DFT results

Na4Pt3TiO8 [#12] was studied in r²SCAN with HSE06 band edges (remark: only lower bounds), where its p type limit above valence band equals -0.38 eV and its n type limit below conduction band equals 1.54 eV.